Sr5Sb2PO12 (P-1) by PBE => mean P–neighbor distance (6 nearest neighbors) 1.822 Å
Li4SbVO6 (C2) by PBE => lattice parameter a 5.271 Å, b-axis lattice constant 9.009 Å, c-axis lattice parameter 5.210 Å, mass per unit volume 4.243 g/cm³, ⟨d_NN⟩ 2.047 Å, mean Sb–neighbor distance (6 nearest neighbors) 2.035 Å